Computed values

4H-silicon carbide, Se-for-C substitution (Se$_\text{C}$), 4H polytype, charge +1, spin 1/2, on the hexagonal site of C, about Cs symmetry, nucleus: C with 4 Si at 1.87 to 1.89 Å, 3.17 Å from the atom with the most spin by r2SCAN on HSE06 geometries (remark: rough, as it's sensitive to the k-mesh; in a test radical the isotropic part was over 25% off the all-electron value) -> isotropic ¹³C hyperfine coupling a 22.0 MHz, axial ¹³C hyperfine coupling b (A∥ = a + 2b) 1.60 MHz